Computed values

With r2SCAN on r2SCAN+rVV10 geometries, we obtain for a slab model of the monoclinic Hf₀.₅Zr₀.₅O₂ (-111) surface (P21/c, free-standing, 6 cation layers) (Hf and Zr in alternate planes, bare, doped with 2 In for Hf and 1 O vacancy per 44 Å² cell, dopants in the middle layers) (remark: not checked against measurements) a solution energy (taking up bixbyite In2O3 and giving off monoclinic HfO2) of 1.004 eV per In and a magnitude of the change on doping in the vacuum-level step of 0.13 eV.
Calculations on interstitial O near the interface of amorphous HfO2 on amorphous InGaZn4O7 (0.1 Å into the amorphous HfO2 from interface 2, bonded to 1 O at charge +2, bonded to 2 Hf + 1 In at charge -2) with HSE06 hybrid DFT (remark: one site in one model; the glass itself may hold the carrier; this method missed its lab check; includes rebonding) yield a vertical level above valence band of amorphous InGaZn4O7 (charge +2 to +1) of 2.94 eV, a relaxation energy after the vertical transition (charge +2 to +1) of 1.99 eV and a mass-weighted displacement ΔQ between the charge states (+2/+1) of 6.7 amu^½ Å.
With r2SCAN meta-GGA, we obtain for a Ti monovacancy in tetragonal strontium titanium oxide (net spin 1 μB at charge -1 and 0 μB at charge -2, in a metastable form at charge -2) (remark: one charge is never the lowest (negative U); depends on the cell's size; may include a distortion of the host itself; from an extrapolated curve; such values missed their lab check) a relaxation energy (charge -1, from the geometry of charge -2) of 1.16 eV and a Huang Rhys factor (charge -1, from the geometry of charge -2) of 34.
With r2SCAN meta-GGA, we obtain for a defect pair of F substituting for N and Li substituting for Ga in hexagonal gallium(III) nitride (charge 0, Cs symmetry, atom: the defect's F, with 3 Ga and 1 Li as neighbours) an on-site force constant (stiffest axis, with all other atoms held) of 5.26 eV/Å², an on-site force constant (middle axis, with all other atoms held) of 4.74 eV/Å² and an on-site force constant (softest axis, with all other atoms held) of 3.69 eV/Å².